## Hf2NbC3 (P-3m1), titanium dopant on a hafnium site (Ti_Hf), 1/8 substitution
SevenNet-l3i5 (machine-learned potential) results
substitutional energy: 0.4 eV

## chalcopyrite CuAlS2 (I-42d), Hg substituting for Cu, 6.25% Hg
r2SCAN results
total spin moment ms of the cell: 1 Bohr magnetons
maximum local spin moment: 0.274 Bohr magnetons

## ZrTa2Ir2Ga2 (R-3m), neutral Ir vacancy, 28-atom cell, from the pure elements
HSE06 results
remark: doubtful: it includes the strain energy of another functional's geometry
defect formation enthalpy ΔHf: 5.5 eV

## GeHfO3 (R3m), (11-20) facet, thickness t = 5.8 Å
r²SCAN+D3(BJ) results
IP: 6.4 eV